When the reaction Si-H + H2 → Si-H + H2 of one molecule with one Si-H bond in hydrogenated a-SiCN containing 39 atom % H (Si36N22C28H54 supercell) (at one 1.49 Å bond picked for a low transition state, with the attacked Si bonded to 1 H, 2 N and 1 C, and the leaving H to 1 Si, with the molecule beside it, before it reacts) is calculated with r2SCAN+rVV10 (remark: the glass is a bond-switching model), the r(Si_attacked–H_leaving) is 1.49 Å, the distance of the molecule's attacking hydrogen atom from the attacked silicon atom is 4.34 Å, the H–H separation between the attacking and transferring atoms of the molecule is 0.75 Å and the H–H distance between the leaving and transferred atoms is 2.49 Å.